Simulation summary

UppASD on a fit to orders in HSE06 predicts that orthorhombic Fe₁₁O₁₆ in Imma, no. 74 (couplings: orders-hse06, transition: Néel, kelvin: 300) has a highest magnon frequency at 300 K of 34.8 THz, a line width Δν of the topmost magnon mode at 300 K of 1.9 THz and an AFM transition temperature T_N (as used in spin dynamics) of 1057 K.
r2SCAN+rVV10 predicts that hexagonal magnesium telluride (MgTe) in P6₄22, no. 181 has a magnetic moment per atom of 0.00 Bohr magnetons per atom.
r2SCAN+rVV10 gives SeS2 in C2 a calculated minimum direct band gap of 2.01 eV.
r2SCAN gives Sn3Si in I-42d an enthalpy of formation of 0.09 eV per atom.